Simulation summary

Crystal & Space group & System & Method & Remark & E_form [eV/atom] \\
\hline
monoclinic W3MoS4Te4 & Cm & two-dimensional (2D) nanosheet, 1L & SOGGA & doubtful: it includes the strain energy of another functional's geometry & -0.5 \\
tetragonal NiAu4Cu2 & I4/mmm & - & SCAN+rVV10 & doubtful: it includes the strain energy of another functional's geometry & 0.0 \\
cubic Ba2PoMnO6 & Fm-3m & - & PBEsol & not the ground state & -2.1 \\
Sr2GaSbP & P21/m & - & HSE06 & doubtful: it includes the strain energy of another functional's geometry & -0.9 \\
PbSnO3 & I4/mcm & - & MACE-MPA-0 (machine-learned potential) & - & -1.5 \\
monoclinic Sr3YPd4 & Cm & - & PET-MAD-S 1.6 (machine-learned potential) & - & -0.7 \\
orthorhombic ZnHg2SSe2 & Cmc21 & - & PET-MAD-S 1.6+D3(BJ) (machine-learned potential) & - & -0.5 \\
TiPdGe & P-6m2 & - & SevenNet-l3i5 (machine-learned potential) & - & -0.6 \\
tetragonal Mn3CoNi4Al8 & I4/mmm & - & rVV10 & - & -0.5 \\
rhombohedral Y2PtTe & R3m & - & PET-OMAD-S (machine-learned potential) & - & -1.3 \\
triclinic Ca2Mg3ZnIn & P-1 & - & HSE06 & - & -0.2 \\
Ga2AlAsTe3 & Cm & - & PET-OMat-S (machine-learned potential) & - & -0.4 \\
monoclinic LuAg5 & C2/m & - & PBEsol & - & -0.1 \\
trigonal Ca6Pt2Au & P-31m & - & LDA & doubtful: it includes the strain energy of another functional's geometry & -0.6 \\
orthorhombic PtAg3HgCu3 & Pmmm & - & r2SCAN & - & 0.1 \\
rhombohedral MnNi3TeSe3 & R3m & - & PBEsol & - & -0.3 \\
Ga6In2As7Sb & Cm & - & PBEsol & - & -0.2 \\
tetragonal B2CS & I-42d & - & HSE06 & - & -0.2 \\
tetragonal Cs5HBr4 & I4/mmm & - & r2SCAN+D3(BJ)+SOC & doubtful: it includes the strain energy of another functional's geometry & -1.8 \\
orthorhombic Zn2InAsN4 & Pmn21 & - & r2SCAN & doubtful: it includes the strain energy of another functional's geometry & -0.1 \\
SrYPt2P2 & P-3m1 & - & LDA & doubtful: it includes the strain energy of another functional's geometry & -1.3 \\
trigonal RbAgPtF6 & P312 & - & r2SCAN & - & -1.9 \\
orthorhombic Ti6MoCo5 & Cmmm & - & r2SCAN & - & -0.3 \\
rhombohedral LaAgSeTe & R-3m & - & r2SCAN & - & -1.4 \\
rhombohedral Rb5AgAs2 & R-3m & - & PBEsol & - & -0.3 \\
tetragonal BaZn2InSn & P4/nmm & - & HSE06 & doubtful: it includes the strain energy of another functional's geometry & -0.4 \\
Ta4Nb2VC7 & R3m & - & r2SCAN+SOC & doubtful: it includes the strain energy of another functional's geometry & -0.7 \\
monoclinic VNbO4 & P2/c & - & LDA & doubtful: it includes the strain energy of another functional's geometry & -2.7 \\
orthorhombic RuWO5 & Amm2 & - & r2SCAN & - & -1.7 \\
monoclinic ordered Mg0.5Cd0.5Te & Cm & - & r2SCAN & - & -0.8 \\
Ti5Te4 & I4/m & - & LDA & doubtful: it includes the strain energy of another functional's geometry & -0.7 \\
YNiAs & Cmcm & - & SevenNet-l3i5 (machine-learned potential) & - & -1.1 \\